DFT results

[PBEsol on HSE06 geometries] baddeleyite-type HfO2, hydrogen–hydrogen complex (H(i)–H(i)), +1 charge state, S = 1/2, symmetry close to C1 (remark: this charge is never the stable one): total hydrogen spin population = 0.02 electrons, total hafnium spin population = 0.63 electrons, total oxygen spin population = 0.36 electrons
[r²SCAN on HSE06 geometries] alpha-quartz SiO2, hydrogen interstitial (H(i)), 0 charge state, S = 1/2, symmetry close to C2 (remark: this charge is never the stable one): total hydrogen spin population = 0.82 electrons, total oxygen spin population = 0.18 electrons, total silicon spin population = 0.00 electrons
[DD-PBE0 on HSE06 geometries] Si2N2O (Cmc2_1), hydrogen–vacancy complex (H(i)–Vac(N)), -1 charge state, S = 1/2, symmetry close to C1 (remark: this charge is never the stable one): total hydrogen spin population = 0.13 electrons, total nitrogen spin population = 0.19 electrons, total oxygen spin population = 0.05 electrons, total silicon spin population = 0.62 electrons